According to r2SCAN+rVV10, a polar o-phase (Pca21) Hf0.5Zr0.5O2 (001) layer between two grounded Si-terminated CoSi2 (001) contacts (8 cation planes thick, ordered alloy, fluorite-type CoSi2 strained to fit the film, abrupt single-domain model, polarization counted from cubic fluorite, with 1/2 H added for each outermost cation at its top interface, polarized away from the top interface, at the interface that the polarization points away from) (remark: not checked against measurements; the electrode is strained by up to 5.1%) has a surface density of contacts between the film's Zr and the electrode's Si of 3.8 per nm², a min. contact length (film Zr to electrode Si) of 3.07 Å, an avg. contact length, film Zr to electrode Si of 3.07 Å, a surface density of contacts between the film's Hf and the electrode's Si of 11.4 per nm², a min. contact length (film Hf to electrode Si) of 3.32 Å and an avg. contact length, film Hf to electrode Si of 3.35 Å.